amorphous indium gallium oxide with an atomic In:Ga ratio of 1:1, O atom (bonded to 1 In and 3 Ga; 2.64 Å from the defect) at interstitial H (charge -1; as H on metal; nearest metals Ga at 1.7 Å, Ga at 2.2 Å, In at 2.3 Å, In at 2.9 Å and Ga at 3.1 Å) by HSE06 on r²SCAN geometries (remark: such values missed their lab check; a learned potential made the glass; usually not the lowest form at this charge; includes a lasting rearrangement of the glass) -> quadrupole coupling C_Q of ¹⁷O 2.83 MHz
amorphous indium zinc oxide with an atomic In:Zn ratio of 1:5, O atom (bonded to 1 In and 2 Zn; 3.73 Å from the defect) at an O vacancy (charge 0; the missing O was bonded to 4 Zn; nearest metals Zn at 1.4 Å, Zn at 1.7 Å, Zn at 2.1 Å, Zn at 2.5 Å and Zn at 3.6 Å) by LAK on r²SCAN geometries (remark: such values missed their lab check; a learned potential made the glass) -> quadrupole coupling C_Q of ¹⁷O 4.58 MHz
a-In–Ga–Zn–O with cation ratio In:Ga:Zn = 1:3:6, O atom (bonded to 1 Ga and 3 Zn; 3.99 Å from the defect) at interstitial H (charge -1; as a hydroxyl; nearest metals Ga at 2.4 Å, Zn at 2.6 Å, In at 2.7 Å, In at 2.7 Å and Zn at 3.0 Å) by LAK on r²SCAN geometries (remark: such values missed their lab check; a learned potential made the glass; metals trap two of the electrons, and in HSE06 such forms are almost never as stable as charge +1) -> quadrupole coupling C_Q of ¹⁷O -1.42 MHz
In2O3 in the amorphous phase, O atom (bonded to 4 In; 3.92 Å from the defect) at interstitial H (charge -1; as H on metal; nearest metals In at 1.8 Å, In at 2.0 Å, In at 2.2 Å, In at 3.0 Å and In at 3.4 Å) by HSE06 on r²SCAN geometries (remark: such values missed their lab check; a learned potential made the glass; usually not the lowest form at this charge; includes a lasting rearrangement of the glass) -> quadrupole coupling C_Q of ¹⁷O -3.02 MHz
amorphous In-Zn oxide (In:Zn = 1:2), O atom (bonded to 2 In and 2 Zn; 2.85 Å from the defect) (the lower in coupling of 2 such) at an O vacancy holding two H (charge 0; as two H on metals; the missing O was bonded to 4 In; nearest metals In at 2.3 Å, In at 2.6 Å, In at 2.6 Å, In at 2.8 Å and Zn at 3.0 Å) by r2SCAN meta-GGA (remark: such values missed their lab check; a learned potential made the glass) -> quadrupole coupling C_Q of ¹⁷O 2.23 MHz, field-gradient asymmetry η 0.37
a-InGaZnO4 cooled at a rate of 270 × 10¹² K/s, O atom (bonded to 3 In and 1 Ga at 1.92 to 2.39 Å), defect-free, quenched sample 1 by r2SCAN meta-GGA (remark: such values missed their lab check; a learned potential made the glass) -> quadrupole coupling C_Q of ¹⁷O 1.88 MHz, field-gradient asymmetry η 0.71
amorphous gallium zinc oxide with an atomic Ga:Zn ratio of 1:5, O atom (bonded to 4 Zn; 3.25 Å from the defect) at interstitial H (charge -1; as a hydroxyl; nearest metals Zn at 2.4 Å, Zn at 2.4 Å, Zn at 2.6 Å, Zn at 2.6 Å and Zn at 3.3 Å) by LAK on r²SCAN geometries (remark: such values missed their lab check; a learned potential made the glass; it may ionize in a larger cell; metals trap two of the electrons, and in HSE06 such forms are almost never as stable as charge +1; includes a lasting rearrangement of the glass; the sign means little, as η is near 1) -> quadrupole coupling C_Q of ¹⁷O -2.50 MHz
a-In–Ga–Zn–O with cation ratio In:Ga:Zn = 2:1:1, O atom (bonded to 1 In and 2 Ga; 3.37 Å from the defect) at an O vacancy (charge +2; the missing O was bonded to 1 In, 1 Ga and 2 Zn; nearest metals Zn at 1.9 Å, In at 2.4 Å, Zn at 2.8 Å, Ga at 2.8 Å and Ga at 3.6 Å) by r2SCAN meta-GGA (remark: such values missed their lab check; a learned potential made the glass; includes a lasting rearrangement of the glass) -> quadrupole coupling C_Q of ¹⁷O 3.64 MHz, field-gradient asymmetry η 0.54
amorphous indium gallium oxide with an atomic In:Ga ratio of 3:1, O atom (bonded to 4 In; 2.40 Å from the defect) at interstitial H (charge +1; as a hydroxyl; nearest metals In at 2.6 Å, In at 2.6 Å, Ga at 2.8 Å, In at 2.8 Å and In at 3.2 Å) by HSE06 on r²SCAN geometries (remark: such values missed their lab check; a learned potential made the glass; includes a lasting rearrangement of the glass) -> quadrupole coupling C_Q of ¹⁷O -1.99 MHz
amorphous Ga-Zn oxide (Ga:Zn = 1:2), O atom (bonded to 3 Ga; to 3 Ga and 1 Zn without the defect; 2.54 Å from the defect) at an O vacancy holding one H (charge -1; as H on metal; the missing O was bonded to 2 Ga and 1 Zn; nearest metals Ga at 1.6 Å, Ga at 1.7 Å, Zn at 2.1 Å, Zn at 2.6 Å and Zn at 3.5 Å) by r2SCAN meta-GGA (remark: such values missed their lab check; a learned potential made the glass; metals trap two of the electrons, and in HSE06 such forms are almost never as stable as charge +1) -> quadrupole coupling C_Q of ¹⁷O 5.25 MHz, field-gradient asymmetry η 0.35
a-In–Ga–Zn–O with cation ratio In:Ga:Zn = 1:3:2, O atom (bonded to 3 Ga at 1.81 to 1.88 Å), defect-free, quenched sample 3 by r²SCAN with semicore states (remark: such values missed their lab check; a learned potential made the glass) -> quadrupole coupling C_Q of ¹⁷O 4.19 MHz
a-In–Ga–Zn–O with cation ratio In:Ga:Zn = 1:1:4, O atom (bonded to 1 In, 1 Ga and 1 Zn; 3.20 Å from the defect) at an O vacancy (charge 0; the missing O was bonded to 1 In, 1 Ga and 1 Zn; nearest metals In at 1.9 Å, Zn at 2.0 Å, Ga at 2.0 Å, Zn at 3.2 Å and Zn at 3.3 Å) by HSE06 on r²SCAN geometries (remark: such values missed their lab check; a learned potential made the glass; it may ionize in a larger cell) -> quadrupole coupling C_Q of ¹⁷O 3.71 MHz
amorphous Ga-Zn oxide (Ga:Zn = 5:1), O atom (bonded to 2 Ga; 3.75 Å from the defect) at interstitial H (charge +1; as a hydroxyl; nearest metals Ga at 2.5 Å, Zn at 2.6 Å, Ga at 2.8 Å, Ga at 3.4 Å and Zn at 3.5 Å) by LAK on r²SCAN geometries (remark: such values missed their lab check; a learned potential made the glass; includes a lasting rearrangement of the glass) -> quadrupole coupling C_Q of ¹⁷O -4.69 MHz
Ga2O3 in the amorphous phase, O atom (bonded to 4 Ga; 3.16 Å from the defect) at an O vacancy holding one H (charge +1; as H on metal; the missing O was bonded to 3 Ga; nearest metals Ga at 1.7 Å, Ga at 1.9 Å, Ga at 2.1 Å, Ga at 3.3 Å and Ga at 3.4 Å) by HSE06 on r²SCAN geometries (remark: such values missed their lab check; a learned potential made the glass) -> quadrupole coupling C_Q of ¹⁷O 2.70 MHz
amorphous indium zinc oxide with an atomic In:Zn ratio of 1:3, O atom (bonded to 1 In and 4 Zn; to 1 In and 3 Zn without the defect; 3.77 Å from the defect) at an O vacancy holding one H (charge +1; as H on metal; the missing O was bonded to 2 In and 2 Zn; nearest metals In at 2.1 Å, Zn at 2.2 Å, In at 2.5 Å, Zn at 2.7 Å and Zn at 2.7 Å) by r2SCAN meta-GGA (remark: such values missed their lab check; a learned potential made the glass) -> quadrupole coupling C_Q of ¹⁷O 3.60 MHz, field-gradient asymmetry η 0.55
a-In–Ga–Zn–O with cation ratio In:Ga:Zn = 4:2:3, O atom (bonded to 2 In and 2 Zn; 3.59 Å from the defect) at an O vacancy holding one H (charge -1; as H on metal; the missing O was bonded to 2 In and 2 Ga; nearest metals In at 1.5 Å, Zn at 1.7 Å, In at 2.3 Å, Ga at 2.8 Å and Ga at 3.7 Å) by HSE06 on r²SCAN geometries (remark: such values missed their lab check; a learned potential made the glass; metals trap two of the electrons, and in HSE06 such forms are almost never as stable as charge +1) -> quadrupole coupling C_Q of ¹⁷O -2.27 MHz
amorphous In-Ga oxide (In:Ga = 2:1), O atom (bonded to 2 In and 2 Ga; to 3 In and 1 Ga without the defect; 3.42 Å from the defect) at an O vacancy (charge 0; the missing O was bonded to 3 In and 1 Ga; nearest metals In at 1.7 Å, In at 2.0 Å, Ga at 2.2 Å, In at 2.7 Å and Ga at 3.3 Å) by LAK on r²SCAN geometries (remark: such values missed their lab check; a learned potential made the glass; includes a lasting rearrangement of the glass) -> quadrupole coupling C_Q of ¹⁷O -2.01 MHz
a-In–Ga–Zn–O with cation ratio In:Ga:Zn = 5:1:6, O atom (bonded to 1 In and 3 Zn; 3.81 Å from the defect) at interstitial H (charge -1; as a hydroxyl; nearest metals Zn at 2.3 Å, Zn at 2.3 Å, Zn at 2.5 Å, In at 2.6 Å and Ga at 2.7 Å) by r2SCAN meta-GGA (remark: such values missed their lab check; a learned potential made the glass; it may ionize in a larger cell; metals trap two of the electrons, and in HSE06 such forms are almost never as stable as charge +1; includes a lasting rearrangement of the glass) -> quadrupole coupling C_Q of ¹⁷O 1.50 MHz, field-gradient asymmetry η 0.81
amorphous In-Ga-Zn oxide (In:Ga:Zn = 1:1:2), O atom (bonded to 2 In and 2 Zn at 2.03 to 2.11 Å), defect-free, quenched sample 1 by HSE06 on r²SCAN geometries (remark: such values missed their lab check; a learned potential made the glass) -> quadrupole coupling C_Q of ¹⁷O -2.21 MHz
a-In–Ga–Zn–O with cation ratio In:Ga:Zn = 3:1:1, O atom (bonded to 2 In and 1 Zn; 3.22 Å from the defect) at an O vacancy holding two H (charge 0; as two H on metals; the missing O was bonded to 3 In; nearest metals In at 2.0 Å, In at 2.2 Å, In at 2.5 Å, Zn at 2.6 Å and In at 3.6 Å) by HSE06 on r²SCAN geometries (remark: such values missed their lab check; a learned potential made the glass) -> quadrupole coupling C_Q of ¹⁷O -5.05 MHz
a-In–Ga–Zn–O with cation ratio In:Ga:Zn = 1:2:1, O atom (bonded to 1 In, 2 Ga and 1 Zn; to 1 In and 2 Ga without the defect; 3.07 Å from the defect) at an O vacancy (charge 0; the missing O was bonded to 1 In and 2 Ga; nearest metals In at 1.6 Å, Ga at 1.7 Å, Ga at 2.1 Å, Ga at 3.5 Å and Ga at 3.7 Å) by HSE06 on r²SCAN geometries (remark: such values missed their lab check; a learned potential made the glass) -> quadrupole coupling C_Q of ¹⁷O 3.43 MHz
amorphous In-Ga oxide (In:Ga = 1:5), O atom (bonded to 3 Ga at 1.84 to 1.97 Å), defect-free, quenched sample 2 by HSE06 on r²SCAN geometries (remark: such values missed their lab check; a learned potential made the glass) -> quadrupole coupling C_Q of ¹⁷O 5.36 MHz
a-In–Ga–Zn–O with cation ratio In:Ga:Zn = 2:1:2, O atom (bonded to 1 In, 1 Ga and 1 Zn at 1.83 to 2.15 Å), defect-free, quenched sample 2 by r²SCAN with semicore states (remark: such values missed their lab check; a learned potential made the glass) -> quadrupole coupling C_Q of ¹⁷O 5.01 MHz
a-In–Ga–Zn–O with cation ratio In:Ga:Zn = 3:1:2, O atom (bonded to 4 In; 3.18 Å from the defect) at an O vacancy (charge +2; the missing O was bonded to 3 In; nearest metals In at 2.1 Å, In at 2.2 Å, In at 2.6 Å, In at 2.7 Å and Zn at 3.6 Å) by LAK on r²SCAN geometries (remark: such values missed their lab check; a learned potential made the glass) -> quadrupole coupling C_Q of ¹⁷O 1.67 MHz
amorphous gallium zinc oxide with an atomic Ga:Zn ratio of 2:1, O atom (bonded to 2 Ga and 1 Zn at 1.81 to 1.93 Å), defect-free, quenched sample 2 by r2SCAN meta-GGA (remark: such values missed their lab check; a learned potential made the glass) -> quadrupole coupling C_Q of ¹⁷O 5.87 MHz, field-gradient asymmetry η 0.30